barium tin oxide Ba3SnO4 in Pmm2, #25 | r2SCAN | density: 6.266 g/cm³ | mean distance to the nearest neighbour: 2.433 Å | lattice constant a: 4.109 Å | lattice constant b: 9.635 Å | lattice constant c: 3.981 Å | mean distance from the O site to its first shell of neighbours: 2.688 Å
intermetallic MnRh2In4 in P4/mmm, #123 | r2SCAN (remark: doubtful: two programs disagree under PBEsol) | density: 9.099 g/cm³
WNbSSe3 in C2/m, #12 | r2SCAN+D3(BJ) | density: 7.312 g/cm³ | mean distance to the nearest neighbour: 2.489 Å | lattice constant a: 26.11 Å | lattice constant b: 3.347 Å | lattice constant c: 5.804 Å | β of the conventional cell: 102.2 °
BF2 in P42/mnm, #136 | r2SCAN+rVV10 (remark: doubtful: two programs disagree under rev-vdW-DF2) | density: 2.440 g/cm³ | mean distance to the nearest neighbour: 1.357 Å | lattice constant a: 5.207 Å | lattice constant c: 2.450 Å | shortest distance from B to another atom: 1.357 Å [experiment: BF2 (monoclinic, P21/c): density 1.92 g/cm³ (calculated from crystal structure)]
lithium samarium selenide LiSmSe2 in R-3m, #166 | PBEsol | density: 5.658 g/cm³ | mean distance to the nearest neighbour: 2.837 Å | lattice constant a: 4.122 Å | lattice constant c: 18.86 Å | mean distance from the Li site to its 6 nearest neighbours: 2.822 Å
Pt3Ni3GeSi5 in P4mm, #99 | r2SCAN | density: 10.10 g/cm³ | mean distance to the nearest neighbour: 2.353 Å | lattice constant a: 3.318 Å | lattice constant c: 14.55 Å | mean distance from the Pt site to its first shell of neighbours: 2.633 Å
In6AlAs2Bi5 in Cm, #8 | r2SCAN | density: 6.588 g/cm³ | mean distance to the nearest neighbour: 2.754 Å | lattice constant a: 15.13 Å | lattice constant b: 4.608 Å | lattice constant c: 13.88 Å | β of the conventional cell: 95.81 °
Ni6BBi2 in Fm-3m, #225, -0.5% strain applied along the [110] axis | r2SCAN | density: 11.06 g/cm³ | mean distance to the nearest neighbour: 2.142 Å | shortest distance from B to its first shell of neighbours: 1.972 Å | longest distance from B to its first shell of neighbours: 1.973 Å | mean transverse strain: 0.228 %
strontium uranium zinc oxide Sr2UZnO6 in Fm-3m, #225 | PBEsol | density: 6.898 g/cm³ | mean distance to the nearest neighbour: 2.220 Å | lattice constant a: 8.210 Å | mean distance from the Zn site to its 6 nearest neighbours: 2.048 Å
Rb2TlPO4 in Imm2 | HSE06 | density: 5.022 g/cm³ | mean distance to the nearest neighbour: 1.977 Å | lattice constant a: 5.859 Å | lattice constant b: 8.454 Å | lattice constant c: 6.279 Å | mean distance from the Rb site to its 7 nearest neighbours: 3.012 Å
Na2InBiBr6 in R3 | PBEsol | density: 4.246 g/cm³ | mean distance to the nearest neighbour: 2.912 Å | lattice constant a: 7.495 Å | lattice constant c: 20.48 Å | mean distance from the Na site to its 6 nearest neighbours: 2.992 Å
FeSi-type RuSi in P213, +1.6% uniaxial strain along [110] | HSE06 | density: 8.285 g/cm³ | mean distance to the nearest neighbour: 2.366 Å | shortest distance from Si to its first shell of neighbours: 2.357 Å | longest distance from Si to its first shell of neighbours: 2.961 Å | mean transverse strain: -0.405 % [experiment: unstrained RuSi (cubic, T^4, P213): density 8.3 g/cm³]
CoRu2 in Cmcm | PBEsol | density: 11.75 g/cm³ | mean distance to the nearest neighbour: 2.567 Å | lattice constant a: 3.665 Å | lattice constant b: 10.99 Å | lattice constant c: 3.663 Å | mean distance from the Ru site to its 12 nearest neighbours: 2.593 Å
Mg3Au4Ga in P4/mmm | PBEsol | density: 11.26 g/cm³ | mean distance to the nearest neighbour: 2.811 Å | lattice constant a: 3.288 Å | lattice constant c: 12.69 Å | mean distance from the Au site to its first shell of neighbours: 2.931 Å
Nb3TeS5 in P31m, #157 | r2SCAN+D3(BJ) | density: 5.056 g/cm³ | mean distance to the nearest neighbour: 2.496 Å | lattice constant a: 5.905 Å | lattice constant c: 6.162 Å | mean distance from the Nb site to its 6 nearest neighbours: 2.526 Å
Zr3IrPdIn3 in P-6 | r2SCAN | density: 9.307 g/cm³ | mean distance to the nearest neighbour: 2.817 Å | lattice constant a: 7.463 Å | lattice constant c: 3.391 Å | mean distance from the Zr site to its 12 nearest neighbours: 3.085 Å